Computed values

Within r²SCAN, an In atom (neighbours O at 2.01, 2.03 and 2.16 Å; H at 1.84 Å; nearest metal Zn at 3.27 Å; 1.84 Å from the defect) at an O vacancy holding two H (charge +2; as one H on metal and a hydroxyl; the missing O was bonded to 2 In and 1 Zn; nearest metals In at 2.1 Å, Zn at 2.1 Å, In at 2.2 Å, Ga at 2.9 Å and Zn at 3.4 Å) in a-InGaZnO4 model prepared by cooling at 3 K/ps (remark: not checked against measurements; a learned potential made the glass; without the cell's charged background, about 0.2 eV higher per unit of positive charge; with the core hole its sign may differ) is found to have a ΔE_B(In 1s, initial state) with respect to the pristine-film In average of 0.59 eV and a defect-induced initial-state shift in the In 1s binding energy of the same atom of 0.65 eV.